Calculated properties

[hybrid DFT (HSE06)] CsSe3TmZn in Cmcm (remark: 4f levels left out): computed E_g = 3.1 eV
[DFT (r2SCAN)] Fe4Rh3 in R-3m, (10-10)-oriented surface: vacuum work function = 4.4 eV
[DFT (r2SCAN)] Mg4CdTe5 in P3m1, (11-20) surface: valence band maximum below the vacuum level = 5.9 eV
[HSEsol] chalcopyrite ZnGeSb2 in I-42d: computed minimum direct energy gap = 0.61 eV, theoretical density = 5.71 g/cm^3, formation energy ΔE_cp relative to the most competing phases = 18 meV/atom
[a constant relaxation time in r²SCAN with spin-orbit coupling] LaMgGa in P-62m, temperature: 300, doping: 20: S (n-type, 10²⁰ cm⁻³, 300 K, constant τ) = -34 μV K⁻¹, constant-relaxation-time thermoelectric power for 10²⁰ holes/cm³ at 300 K = -12 μV K⁻¹
[DFT (r2SCAN)] C3Sn2Zr5 in R-3m: average volume per atom = 17 Å³/atom
[r²SCAN+rVV10] GeO5SnSr in P-1: theoretical density = 5.59 g/cm^3, formation energy ΔE_cp relative to the most competing phases = -24 meV/atom, atomisation energy per atom = 5.33 eV/atom
[DFT (r2SCAN)] AgBaScTe3 in Cmcm, (130)-oriented surface: surface formation energy = 0.3 J m-2
[a fit to the RPA's screening (on r²SCAN's bands)] K2Se4Zn3 in Ibam: range-separation parameter = 1.20 Å⁻¹
[HSE06 with spin-orbit coupling] Na2Pb2S3 in C2/m: minimum direct gap minus fundamental gap from HSE06 with spin-orbit coupling = 0.15 eV
[r²SCAN+rVV10] AgBa2Cl2O2 in I4/mmm: theoretical density = 5.47 g/cm^3, formation energy ΔE_cp relative to the most competing phases = -47 meV/atom, atomisation energy per atom = 4.59 eV/atom, N(E_F) = 0.10 per eV per atom
[r²SCAN+rVV10] Be2Te3Zn in Cc: average volume per atom = 24 Å³/atom
[hybrid DFT (HSE06)] Cl3Re6Se8Tl in P-1: computed E_g = 2.1 eV
[r²SCAN+rVV10] Ba3CuZn3 in Imm2: average volume per atom = 31 Å³/atom
[the study of adsorption in HSE06+D4 (starting from r²SCAN's structures)] NScTi2 in Cmmm, (100)-oriented surface: adsorption energy of oxygen from HSE06 with the D4 dispersion correction = -3.46 eV
[DFT (r2SCAN)] C4Nb5Ti in C2/m, neutral carbon vacancy: vacancy-induced change in total magnetic moment = 0.00 μB